Simulation summary

With r2SCAN meta-GGA, we obtain for hafnium-site silicon complexed with oxygen-site carbon in m-hafnium oxide (charge +4, at a 3-fold site of O, C1 symmetry, atom: the defect's C, with 2 O and 1 Si as neighbours) a largest principal self-force constant with all other atoms frozen of 69.3 eV/Å², an on-site force constant along the intermediate principal axis (all other atoms fixed) of 58.1 eV/Å² and a lowest eigenvalue of the single-atom Hessian (all other atoms frozen) of 16.6 eV/Å².
With DFT (PBEsol), we obtain for polar orthorhombic (Pca21) HfO2 with Y on 6.25% of the cation sites and Nb on 6.25% of the cation sites (stress-free, one quasi-random Hf28Y2Nb2O64 cell, single domain, axis 1 the long one and 3 along the polarization as counted from fluorite) (remark: not checked against measurements) a piezoelectric charge coefficient (d33) of -2.1 pm/V, a piezoelectric charge coefficient (d31) of -3.1 pm/V, a piezoelectric charge coefficient (d32) of -1.9 pm/V, a piezoelectric charge coefficient (d15) of -2.7 pm/V, a piezoelectric charge coefficient (d24) of 8.4 pm/V and a d33,f of a substrate-clamped film along the c axis of -3.68 pm/V.
Calculations on oxygen-deficient ferroelectric o-phase Hf0.75Zr0.25O2 (Pca2_1), uncompensated, O-site vacancy fraction 3.12% (zero stress, single Hf24Zr8O62 SQS, single domain, axis 1 ∥ long axis, axis 3 ∥ P (fluorite reference)) with r2SCAN meta-GGA (remark: not checked against measurements) yield an elastic modulus C11 of 373 GPa, an elastic modulus C22 of 395 GPa, an elastic modulus C33 of 372 GPa, an elastic modulus C23 of 126 GPa, an elastic modulus C13 of 108 GPa and an elastic modulus C12 of 146 GPa.
With scalar-relativistic LDA, we obtain for the isolated neutral C–Cr diatomic system (lowest state found, referenced to the free atoms) (remark: not checked against measurements) an interaction energy at a separation of 1.4 Å of -4.223 eV.
Calculations on SiI3OH adsorbed on Si-terminated Mo3Si(110) with RPBE//rev-vdW-DF2 (remark: the same calculation in rev-vdW-DF2 missed its lab check on binding energies) yield an adsorption Gibbs free energy ΔG_ads(T, p) at T = 200 °C and p = 10 Pa, harmonic approximation of 0.69 eV, an adsorption Gibbs free energy ΔG_ads(T, p) at T = 300 °C and p = 10 Pa, harmonic approximation of 0.97 eV and an adsorption Gibbs free energy ΔG_ads(T, p) at T = 400 °C and p = 10 Pa, harmonic approximation of 1.26 eV.
Calculations on a chromium interstitial defect in β-silicon nitride with r2SCAN meta-GGA (remark: this charge state isn't settled) yield a QTAIM charge of the Cr atom with the defect in the -1 charge state of 0.51 e and a QTAIM charge of the Cr atom with the defect in the -3 charge state of 0.41 e.
Calculations on a P atom (bonded to 3 H, and to Co of the surface) of intact adsorbed PH3 on CoSi2(111) (bare, Si-Co-Si termination) (areal coverage of 0.91 per square nanometer) with PBEsol ΔSCF on r²SCAN+rVV10 geometries (remark: not checked against measurements) yield a XPS chemical shift of P 2p3/2 vs. P bonded to 3 H in PH3(g) (adsorbate-free surface work function added) of -1.12 eV.
With HSE06 hybrid DFT, we obtain for N_O with added F near the a-Al2O3/a-InGaZnO4 interface (at a depth of 6.5 Å in amorphous InGaZnO4 from interface 1) (remark: one site in one model; this method missed its lab check) an A_iso(14N) of the atom with the highest spin population, q = +2 of 25.2 MHz.
With r2SCAN meta-GGA, we obtain for an O atom (bonded to 1 In and 3 Zn; 3.65 Å from the defect) at interstitial H (charge -1; as a hydroxyl; nearest metals In at 2.3 Å, Zn at 2.4 Å, Zn at 2.5 Å, Zn at 2.5 Å and Zn at 2.6 Å) in amorphous In-Zn oxide (In:Zn = 1:5) (remark: not checked against measurements; a learned potential made the glass; metals trap two of the electrons, and in HSE06 such forms are almost never as stable as charge +1; without the cell's charged background, about 0.2 eV higher per unit of positive charge; with the core hole its sign may differ) an initial-state O 1s core-level shift (CLS) from the mean O binding energy in the defect-free film of -0.11 eV and a ΔEB(O 1s, initial state) with respect to the same site in the defect-free cell of -0.12 eV.
Calculations on the third intermediate in the aqueous cleavage of the Si-N bond of SiF3-NHSiH3 (a cluster model of silicon nitride) by H2PO4⁻ (3 further explicit waters, etchant at 1 mol/L, associative path; at this point: adduct) with ωB97M-V/SMD//B3LYP-D4 yield a WBI(Si–N_leaving) of 0.43, a central Si atomic charge (IAO) of 1.93 e and a charge of the departing N atom in the intrinsic atomic orbital basis of -0.94 e.
With HSE06 ΔSCF on r²SCAN geometries, we obtain for an O atom (of a hydroxyl; neighbours Zn at 1.93 Å (which has 4 O), Ga at 1.96 Å (6 O); H at 0.992 Å; 0.99 Å from the defect) at interstitial H (charge -1; as a hydroxyl; nearest metals Zn at 2.2 Å, Ga at 2.2 Å, Ga at 2.6 Å, Zn at 2.8 Å and In at 3.1 Å) in amorphous InGaZnO4 (remark: a learned potential made the glass; metals trap two of the electrons, and in HSE06 such forms are almost never as stable as charge +1; includes a lasting rearrangement of the glass; without the cell's charged background, about 0.2 eV higher per unit of positive charge) a XPS chemical shift ΔEb of the O 1s level relative to its mean in the defect-free film of 0.58 eV.
With RPBE on r²SCAN geometries, we obtain for Zn_Mo at the unstable stacking fault along the 1/2[1-11] slip path on (110) in molybdenum (space group Im-3m, no. 229) (remark: not checked against measurements) an E_seg at the site nearest the fault plane, negative for binding of -0.527 eV.
With HSE06 on r²SCAN+rVV10 geometries, we obtain for vacancy-compensated Gd-doped Pca2₁ Hf0.5Zr0.5O2, Gd on 6.25% of cation sites and vacancies on 1.56% of O sites (εxx = εyy = -3% referred to the polar phase's (001) plane, this phase's own lowest-energy orientation, one SQS realization, Hf15Zr15Gd2O63) (remark: not checked against measurements; 4f levels left out) a highest occupied energy level vs. that of the ferroelectric Pca2_1 film, aligned on the anions of -0.15 eV and a ΔE_CBM vs polar Pca21 film (anion alignment) of -0.08 eV.
Calculations on aluminum-site iridium in 2H-aluminum nitride (lowest-energy configuration for each charge state) with DD-r²SCAN (remark: not checked against measurements) yield a lowest eigenvalue of the elastic dipole tensor in charge state 0 (positive for lattice expansion) of 0.7 eV, an intermediate principal elastic dipole component, charge 0 (sign convention: positive = expansive) of 11.8 eV and a largest principal value of the elastic dipole tensor in charge state 0 (positive for lattice expansion) of 11.8 eV.
Calculations on one impact of a neutral 14.3 eV Xe atom on bare Pt(111) slab (45° off-normal incidence, aimed along a line 0.88 Å from one top-layer Pt atom and 1.29 Å from another, substrate temperature 0 K, depths relative to the highest substrate atom, negative above it) with r²SCAN molecular dynamics (remark: one trajectory, not a mean) yield an instantaneous slab kinetic energy (t = 295.7 fs) of 2.33 eV.
With r²SCAN on PBEsol geometries, we obtain for randomly distributed Al vacancies in nickel monoaluminide (space group Pm-3m, no. 221) (c = 11.8/100 per lattice site, or 24% relative to Al sites only) (remark: many defects may have changed form on relaxing; not fully relaxed) an approximate relative contribution of nickel to the PDOS at EF of 94 % and an approximate relative contribution of aluminum to the PDOS at EF of 6 %.